formula, system, method, remark, C–C bond distance in the adsorbate [Å]
Co(CH3N(CH2)CH2CH2N(CH3)CH3) adsorbed on Al/Co-terminated CoAl(110) precovered with 5.5 AlCl per nm², 0.91 nm² cell, rev-vdW-DF2, an adsorbed state may be short-lived, 1.50